Formula & Space group & Case & Method & Remark & Result \\
\hline
non-crystalline In–Ga–Zn oxide with [In]:[Ga]:[Zn] = 2:1:2 & - & In atom (bonded to 5 O; 3.10 Å from the defect) at an O vacancy (charge +2; the missing O was bonded to 1 In, 1 Ga and 1 Zn; nearest metals Zn at 2.7 Å, Zn at 2.7 Å, Ga at 2.8 Å, In at 3.1 Å and Ga at 3.6 Å) & r²SCAN & such values missed their lab check, which had only other elements; a learned potential made the glass; includes a lasting rearrangement of the glass & quadrupole coupling constant C_Q of ¹¹⁵In 250 MHz; asymmetry parameter η of the electric field gradient tensor 0.44 \\
sapphire (Al$_2$O$_3$) & - & Nb$_{Al}$, charge -1, spin 3/2, about C3 symmetry, nucleus: O with 3 Al at 1.81 to 1.98 Å and 1 Nb at 2.16 Å, 2.16 Å from the atom with the most spin, mean of 3 alike & r²SCAN on HSE06 geometries & - & ¹⁷O quadrupole coupling constant 2.43 MHz; ∫(ρ↑ − ρ↓) dV over the atom's Voronoi cell 0.082 electrons \\
non-crystalline In–Ga–Zn oxide with [In]:[Ga]:[Zn] = 2:1:3 & - & O atom (bonded to 2 In and 2 Zn; 2.73 Å from the defect) at an O vacancy with one H 3.7 Å away (charge +1; as H on metal; the missing O was bonded to 3 In and 2 Zn; the metals nearest to the vacant site are Zn at 2.2 Å, In at 2.2 Å, In at 2.3 Å, In at 2.5 Å and Zn at 2.5 Å) & r²SCAN & such values missed their lab check; a learned potential made the glass & nuclear quadrupole coupling constant C_Q of ¹⁷O 2.90 MHz; asymmetry parameter η of the electric field gradient tensor 0.86 \\
non-crystalline In–Ga–Zn oxide with [In]:[Ga]:[Zn] = 3:2:1 & - & Ga atom (bonded to 6 O at 1.88 to 2.31 Å), quenched sample no. 6, free of defects & r²SCAN & such values missed their lab check; a learned potential made the glass & ⁷¹Ga quadrupolar coupling constant C_Q -25.1 MHz; asymmetry parameter η of the electric field gradient tensor 0.57 \\
gallium zinc oxide (amorphous, 1 Ga per 1 Zn) & - & O atom (bonded to 2 Ga and 1 Zn; 2.92 Å from the defect) at an O vacancy (charge 0; the missing O was bonded to 2 Ga and 2 Zn; nearest metals Ga at 1.2 Å, Ga at 1.6 Å, Zn at 2.4 Å, Zn at 2.4 Å and Zn at 3.4 Å) & r²SCAN & such values missed their lab check; a learned potential made the glass & nuclear quadrupole coupling constant C_Q of ¹⁷O 5.24 MHz; asymmetry parameter η of the electric field gradient tensor 0.72 \\
C vacancy near the interface of nitridated SiO$_2$ with the polar faces of 4H-SiC & - & 1.3 Å into the 4H-SiC from interface 1, the Si face, (0001), of 4H-SiC against nitrided SiO2, at a site bonded to 4 Si & r²SCAN & one site in one model; shallow levels aren't counted; the defect moves or rebonds away from this site & stable charge state in the p-type limit (E$_F$ at the top of the 4H-SiC valence band) 2 e; defect charge state with the Fermi level at the conduction band edge of 4H-SiC -1 e \\
clean Ge(111) 2×2 surface with Ge adatoms & - & reaction H2S(g) → SH* + H* (dissociative adsorption; SH goes to the Ge adatom and H to the Ge rest atom) at an adatom and the nearest rest atom (bare Ge and bare Ge), in-plane supercell area 1.66 nm² & r²SCAN+rVV10 & this method missed its lab check on barriers & activation energy from the adsorbed state 0.20 eV; E$_{TS}$ − E(separated reactants) -0.11 eV; E$_a$,rev 1.06 eV; ΔE‡_overall, largest rise from any state to a subsequent one 0.20 eV \\
polar orthorhombic (Pca21) Hf$_{0.5}$Zr$_{0.5}$O$_2$ with Al on 3.12% of the cation sites and H on 1.56% of the anion sites & - & zero stress, one Zr$_{16}$Hf$_{15}$AlO$_{63}$H special quasirandom structure (SQS) & r²SCAN & not checked against measurements & VRH bulk modulus 207 GPa; Hill-averaged shear modulus 108 GPa \\
AlCpCl2 adsorbed on Al-terminated D023-ZrAl3(110) & - & - & rev-vdW-DF2 & - & adsorption zero-point energy difference, adsorbed minus free state -0.02 eV; Bader net charge Q$_{ads}$ -1.32 e; ΔWF on adsorption, 1.47 nm² per adsorbate -0.06 eV; maximum harmonic vibrational wavenumber of the adsorbate 3130 cm-1 \\
SiHCl$_3$* → SiCl$_3$* + H* on F-precovered, Si-terminated NbSi$_2$(10$\bar{1}$2) (16.3 F/nm²) & - & slab cell with a surface area of 1.53 nm² & optB88-vdW//rev-vdW-DF2 & the same calculation in rev-vdW-DF2 missed its lab check on clean surfaces' barriers; the layer has a lower arrangement that the search missed; the barrier may be too high, as the path starts above the reactants' lowest state; the surface itself rearranges; the layer rearranges into a higher form than its reference, and a lower one may exist; may include a further rebuilding of the surface; the clean surface's value is doubtful & transition-state destabilisation relative to the clean surface, both energies referenced to the gas (positive = less stable) 3.43 eV \\
C2H6 adsorbed on hydroxylated β-Ga2O3(010), with 5.8 terminal OH and 5.8 bridging OH per nm² & - & coverage 0.73 per nm², intact & r²SCAN+rVV10 & - & energy cost of deforming the surface to its adsorbed geometry 0.00 eV; E$_{def}$(adsorbate) 0.00 eV; adsorbate-surface interaction energy E$_{int}$ at the adsorbed geometry -0.35 eV; nonlocal dispersion component of E$_{ads}$ -0.19 eV \\
O3 adsorbed on bare rutile GeO2(110) & - & coverage 0.93 per nm², intact & ωB97M-V//r²SCAN+rVV10 & depends on the slab's thickness & adsorption energy (negative if bound) -0.56 eV \\
quartz (SiO$_2$) & P3$_2$21, no. 154 & Ga$_{Si}$-S$_{O}$, charge +2, spin 1/2, about C1 symmetry, nucleus: Si with 3 O at 1.58 to 1.60 Å and 1 S at 2.35 Å, 2.35 Å from the atom with the most spin & HSE & - & ∫(ρ↑ − ρ↓) dV over the atom's Voronoi cell 0.000 electrons; spin-up minus spin-down s occupation in the atom's PAW sphere -0.002 electrons; p-projected spin magnetization within the atom's PAW sphere -0.004 electrons \\
SiC & P6$_3$mc, no. 186 & C-site S at the Si core of the vacancy-type Frank partial dislocation, 4H polytype, b = 1/4[0001], ξ along ⟨11-20⟩, faulted (0001) plane, lowest-energy core among those searched, 12.3 Å line length per defect & HSE06 on r²SCAN geometries & the same calculation in r2SCAN missed its lab check in Si & dislocation binding energy for a Fermi level 0.59 eV above the valence band maximum, positive if attractive 1.78 eV; dislocation binding energy for a Fermi level 2.27 eV above the valence band maximum, positive if attractive 2.78 eV \\
TaSi$_2$ & P6$_2$22, no. 180 & Hf$_{Si}$, rich limits from the elemental reference phases or the onset of spontaneous vacancy formation, neglecting secondary compound phases & r²SCAN & not checked against measurements & dissolution energy of Hf from bulk Hf (Ta-rich) 1.09 eV; dissolution energy of Hf from bulk Hf (Si-rich) 1.78 eV \\
hexagonal BN & - & Mg$_{B}$-Va$_{N}$, at the measured lattice, charge -1, spin 1/2, about Cs symmetry, nucleus: Mg with 3 N at 1.91 to 2.34 Å, part of the defect, 2.36 Å from the atom with the most spin & HSE & the isotropic part lacks core polarization & ²⁵Mg A-tensor eigenvalue closest to zero -28.2 MHz; ²⁵Mg A-tensor eigenvalue ranked second by absolute value -28.4 MHz; largest-magnitude ²⁵Mg A-tensor eigenvalue -33.5 MHz \\
zinc-blende GaP & - & Pd$_{Ga}$, lowest-energy configuration for each charge state & HSE & the spin is unsure; not checked against measurements & relaxation volume in charge state -1 with the Fermi level at the valence band maximum -1.3 Å3; V$_{rel}$ (q = -1, E$_F$ = CBM) 1.9 Å3; min. slope of formation energy vs. (001) biaxial tensile strain across orientational variants of the defect, q = -1, E$_F$ = VBM -32 meV/%; upper bound over defect orientations of the formation energy change per unit tensile biaxial strain in the (001) plane, charge -1, Fermi level at VBM 29 meV/%; dE_f/dε for uniaxial stress ∥ [110] (ε > 0 in tension, q = -1, E$_F$ = E$_{VBM}$, min. over orientations) -57 meV/%; maximum strain derivative of the defect formation energy over orientations, uniaxial tension along [110], charge state -1, Fermi level at the VBM 25 meV/% \\
NH$_3$-assisted hydrolysis of the Si–N bond in the silicon nitride cluster model Si(NHSiH$_3$)$_2$(NH$_2$)-NHSiH$_3$ in aqueous solution & - & 1 M etchant, 3 more waters treated explicitly, associative channel & ωB97M-V/SMD//B3LYP-D4 & this method missed its lab check; ωB97M-V's Si-N barriers are far below those from measured etch rates & gas-phase electronic contribution to the activation free energy at 25 °C 22.4 kJ mol⁻¹; continuum solvation correction ΔΔG_solv to the free-energy barrier at 25 °C -25.8 kJ mol⁻¹; zero-point correction to the Gibbs free energy barrier at 25 °C 9.9 kJ mol⁻¹; thermal contribution to the activation enthalpy (excluding zero-point energy) at 25 °C -6.2 kJ mol⁻¹; entropic contribution (−TΔS‡) to the Gibbs free energy of activation at 25 °C 69.7 kJ mol⁻¹ \\
the aqueous cleavage of the Cd-Se bond of Cd(OH)(H2O)2-SeH (a cluster model of CdSe) by HCl & - & 3 further explicit waters, etchant at 1 mol/L, its parts already together, a path on which the metal first binds the new group & ωB97M-V/SMD//B3LYP-D4 & this method missed its lab check; includes the metal's uptake of water; the metal may hold too few waters & ΔG of the reactant complex vs. separated reactants (25 °C) -77.0 kJ mol⁻¹; ΔG‡ of the first step (concerted Cd–Cl formation and Cd–O cleavage) measured from the separated reactants at 25 °C -68.3 kJ mol⁻¹; relative Gibbs energy ΔG of the intermediate (bond uncleaved, incoming non-water group bound to the metal, 25 °C, separated reactants as zero) -90.4 kJ mol⁻¹; relative free energy of TS2 at 25 °C (Cd-Se cleavage, separated reactants taken as zero) -42.6 kJ mol⁻¹; free energy of the product complex with respect to the isolated reactants at 25 °C -52.3 kJ mol⁻¹ \\
InSb:Si (F-43m, N_Si = 4.5×10²⁰ cm⁻³, 3.12% of Sb sites) & - & ordered doping with neutral centers, lattice parameters constrained to undoped r2SCAN+rVV10 values, excluding spin-orbit coupling & r²SCAN & not checked against measurements & depth of the Fermi level below the VBM (pristine host, same hole density, compensating jellium) 0.199 eV \\
monoclinic HfO$_2$($\bar{1}$11) fluorinated to 18.3 F atoms/nm² & - & C atom (bonded to 3 H and N; C-N 1.45 Å; one of 2 alike) of intact adsorbed Hf(NEtMe)4, adsorption density 0.76 nm⁻² & PBEsol ΔSCF on r²SCAN+rVV10 geometries & not checked against measurements; the surface is metastable, as it has a lower form; a bond of the surface opens & carbon 1s core-electron binding-energy shift relative to C bonded to 3 H and N in gaseous Hf(NEtMe)4, averaged over 4 such atoms 1.12 eV \\
TiCp2 adsorbed on Si/Ti-terminated C54-TiSi2(131) (axes a < b < c) & - & - & RPBE//rev-vdW-DF2 & the same calculation in rev-vdW-DF2 missed its lab check; an adsorbate's ring lies on the surface, and has nearly left its metal & E$_f$ [reference phases: Ti(s), CH$_4$(g), H$_2$(g)] 10.60 eV \\
clean (001) surface of Si$_{0.25}$Ge$_{0.75}$, 2×1-reconstructed & - & band of the wag of SiH2 bonded to C and Si (mixed with the rock of CH3 bonded to Si; Si-C stretch of CH3 bonded to Si; one mode per cell) at the reacting site after the step SiH3CH3(g) → SiH2CH3* + H* (at the two atoms of one dimer (bare Si and bare Si)), 2.5 nm² per periodic cell & rev-vdW-DF2 & not checked against measurements; the product may have lower forms & IR band intensity per simulation cell (electric field along the surface normal) 6.5 km/mol \\
w-AlN & - & C$_{N}$-O$_{N}$, charge -1, spin 1/2, about Cs symmetry, nucleus: N with 4 Al at 1.86 to 1.91 Å, 1.9 Å from the atom with the most spin, mean of 2 alike & HSE & this charge is never the stable one & isotropic ¹⁴N hfcc 28.1 MHz; ¹⁴N anisotropic hyperfine constant b (A∥ = a + 2b) 1.80 MHz; ¹⁴N nuclear quadrupole coupling constant 0.27 MHz; η$_Q$ 0.85; ∫(ρ↑ − ρ↓) dV over the atom's Voronoi cell 0.053 electrons; spin-up minus spin-down s occupation in the atom's PAW sphere 0.009 electrons \\
TaC & Fm-3m & Br trapped at a vacancy of C, Br next to 6 Ta and 12 C, including the vacancy's formation, Br taken from Br2 gas, removed C referred to the pure element & r²SCAN & not checked against measurements & E$_{sol}$ (no ZPE) 5.41 eV; dissolution energy including zero-point vibrational energy 5.44 eV \\
H-terminated Si(110) with an additional 1.6 H per nm² & - & recoil ejection of H from the surface, 3.901 eV H recoil perpendicular to and away from the surface, outermost site, 1 H–Si surface bond, cell area 1.25 nm², 0 K, one run & r²SCAN molecular dynamics & - & magnetization integrated over the atomic spheres of the H at 2.07 fs 0.00 μB; magnetization integrated over the atomic spheres of the H at 4.69 fs 0.00 μB; magnetization integrated over the atomic spheres of the H at 8.47 fs 0.31 μB; magnetization integrated over the atomic spheres of the H at 13.69 fs 0.35 μB \\
glassy HfSiO$_4$ & - & reaction Si-O + NH3 → Si-NH2 + H-O of one molecule with one Si-O bond, attack on Si in one SiO4 unit, breaking a representative 1.59 Å bond to the O that bridges 1 Si and 1 Hf at 157° & r²SCAN+rVV10 & a learned potential made the glass; other bonds change too & ZPE correction to the energy of the reactant complex (relative to the isolated molecule and pristine glass) 0.13 eV \\
TiN(100) (clean surface) & - & surface Ti atom (bonded to 5 N, and to F of the adsorbate; 0.1 Å below the adsorbate-free surface's top heavy atom; one of 2 alike) beside intact adsorbed CF2, adsorption density 0.86 nm⁻² & r²SCAN ΔSCF on r²SCAN+rVV10 geometries & its lab check passed, but had no case like this & Ti 2p3/2 binding energy shift relative to the substrate peak 0.06 eV; initial-state contribution to the Ti 2p3/2 core-level shift relative to the substrate peak 0.17 eV; Ti 2p3/2 core-level shift from the substrate line (final-state part only) -0.11 eV \\
product complex of the gas-phase ligand exchange Ti(CH3)2Cp2 + Zn(C2H5)2 → Ti(C2H5)(CH3)Cp2 + Zn(C2H5)(CH3) & - & multiplicity = 1 & r²SCAN-D4//ωB97X-D3(BJ) & not checked against measurements & relative enthalpy ΔH at 298 K (isolated reactants taken as zero) -30.0 kJ mol⁻¹ \\
non-crystalline In–Ga–Zn oxide with [In]:[Ga]:[Zn] = 10:1:1 & - & In atom (bonded to 5 O; 3.75 Å from the defect) at an O vacancy (charge 0; the missing O was bonded to 3 In; nearest metals In at 2.1 Å, In at 2.2 Å, In at 2.8 Å, In at 3.6 Å and In at 3.6 Å) & r²SCAN & such values missed their lab check, which had only other elements; a learned potential made the glass; it may ionize in a larger cell; includes a lasting rearrangement of the glass & quadrupole coupling constant C_Q of ¹¹⁵In -167 MHz; asymmetry parameter η of the electric field gradient tensor 0.60 \\
amorphous In-Ga oxide (In:Ga = 2:1) & - & O atom (bonded to 3 In at 2.07 to 2.11 Å), defect-free, quenched sample 6 & HSE06 on r²SCAN geometries & such values missed their lab check; a learned potential made the glass & nuclear quadrupole coupling constant C_Q of ¹⁷O 2.95 MHz \\
single Co adatom at a densely packed step edge of Ta(110) & - & - & transition-state theory on PBEsol & the same calculation in r2SCAN+rVV10 missed its lab check on barriers; functionals disagree on its spin & step-down hop rate per path at 25 °C 3.4e-13 s⁻¹; step-down hop rate per path at 100 °C 3.4e-08 s⁻¹; step-down hop rate per path at 250 °C 0.017 s⁻¹; step-down hop rate per path at 400 °C 25 s⁻¹ \\